According to DD-PBE0 on HSE06 geometries, a Ge–vacancy defect pair (GeAl–VO) in alpha-alumina (R3̄c, rhombohedral) (charge -2, spin 1/2, about C1 symmetry, nucleus: Ge with 2 O at 2.13 to 2.41 Å and 2 Al at 2.34 to 2.36 Å, part of the defect and with the most spin) has a spin density integrated over the atom's Voronoi cell of 0.518 electrons.
At the DD-PBE0 on HSE06 geometries level, Zr at the Si position (ZrSi) in beta-silicon nitride (charge -1, spin 1/2, about Cs symmetry, nucleus: Si with 4 N at 1.72 to 1.76 Å, 3.58 Å from the atom with the most spin, mean of 2 alike) shows a spin density integrated over the atom's Voronoi cell of 0.004 electrons.